Calculated properties

Compound & Symmetry & Method & Result \\
\hline
CaMn2SbO4 & C2/c, No. 15 & r2SCAN+U & sizes of spin moments (with spin-orbit coupling, Mn) 4.11 μB \\
kappa-phase Zr9Mo4Ni & - & DFT-r2SCAN & width of hyperbolic range 0.00 eV; mean interband ε2 from 800 to 2500 nm 60 \\